| Formula | Space group | System | Theory | Remark | Change in volume [%] |
|---|---|---|---|---|---|
| ordered Al0.75Ga0.25N | P3m1, No. 156 | under 4.5 GPa | PBE | - | -2.252 |
| AlB2As3 | P-3m1 | at 4.5 GPa | PBE+D3(BJ) | doubtful: the k-mesh, or the interpolation on it, may be too coarse | -7.257 |
| Cu3TaTi2 | P3m1, No. 156 | under 10 GPa | PBEsol | - | -6.190 |
| Na5PF2 | P4/mmm, No. 123 | under 3 GPa | r2SCAN+D3(BJ) | - | -12.37 |
| TiNbC2 | P4/mmm | at 3 GPa | PBE | - | -1.053 |
| LuLaRu6Si4 | P6/mmm | at 4.5 GPa | r2SCAN | - | -2.205 |
| Cd2Bi | P63/mmc | at 1.5 GPa | PBE | - | -3.201 |
| Ti2SrCaO6 | P4/mmm, No. 123 | under 1.5 GPa | r2SCAN | - | -0.768 |
| tantalum dioxyfluoride (TaO2F) | P42/mmc, No. 131 | under 4.5 GPa | PBE | - | -2.320 |
| SrAs2O6 | P-31m, No. 162 | under 4 GPa | LDA | - | -3.014 |
| ZrTaN2 | P3m1, No. 156 | under 4.5 GPa | PBE | - | -2.274 |
| CsRbSn2Cl6 | P4/mmm | at 1 GPa | PBEsol | - | -3.541 |